Simulation summary

r2SCAN meta-GGA run on C (space group Fd-3m), in compression along [110], other stresses relaxed finished: transverse strain (along [001], at 12% compressive strain) = 1.5 %, transverse strain (along [001], at 14% compressive strain) = 1.7 %, transverse strain (along [001], at 16% compressive strain) = 2.0 %, transverse strain (along [001], at 18% compressive strain) = 2.2 %, transverse strain (along [001], at 20% compressive strain) = 2.6 %, transverse strain (along [001], at 22% compressive strain) = 2.7 %
r2SCAN meta-GGA run on cubic Cu (space group Fm-3m), under uniaxial tension along [111], all other stress components relaxed finished: transverse strain (perpendicular to the load and to [1-10], at 1% tensile strain) = -0.3 %, transverse strain (perpendicular to the load and to [1-10], at 2.5% tensile strain) = -0.6 %, transverse strain (perpendicular to the load and to [1-10], at 5% tensile strain) = -1.1 %, transverse strain (perpendicular to the load and to [1-10], at 7.5% tensile strain) = -1.5 %, transverse strain (perpendicular to the load and to [1-10], at 10% tensile strain) = -1.8 %
r2SCAN meta-GGA run on cubic Ir (space group Fm-3m), pulled along [100] under a steady isostatic pressure of 8 GPa, otherwise free to deform, stress and strain zeroed after pressurization (remark: past the first instability in r2SCAN) finished: transverse strain (perpendicular to the load and to [010], at 27.5% tensile strain) = -5.6 %, transverse strain (perpendicular to the load and to [010], at 30% tensile strain) = -6.0 %, transverse strain (perpendicular to the load and to [010], at 32.5% tensile strain) = -6.4 %
r2SCAN meta-GGA run on hexagonal ZnO (space group P63mc), WZ, [10-10] tension, other σij = 0 finished: transverse strain (perpendicular to the load and to [-12-10], at 1% tensile strain) = -0.3 %, transverse strain (perpendicular to the load and to [-12-10], at 2.5% tensile strain) = -0.7 %, transverse strain (perpendicular to the load and to [-12-10], at 5% tensile strain) = -1.6 %, transverse strain (perpendicular to the load and to [-12-10], at 7.5% tensile strain) = -2.7 %, transverse strain (perpendicular to the load and to [-12-10], at 10% tensile strain) = -4.0 %, transverse strain (perpendicular to the load and to [-12-10], at 12.5% tensile strain) = -5.7 %